Computed values

r²SCAN+rVV10 gives a free-standing (110) slab of tetragonal (P42/nmc) HfO₂ with 8 cation layers (2 oxygen per 26 Å² of each face exchanged for 2 fluorine apiece, indices for lattice parameters 3.6, 3.6 and 5.2 Å) (remark: not checked against measurements; it may have no barrier to the lower form; only metastable) a surface excess stress parallel to the cell edge of length 5.04 Å (positive values indicate tension) of 0.07 N/m, a surface stress perpendicular to the 5.04 Å cell edge (tensile positive) of -2.99 N/m and a magnitude of the surface shear stress along the 5.04 Å cell edge of 0.01 N/m.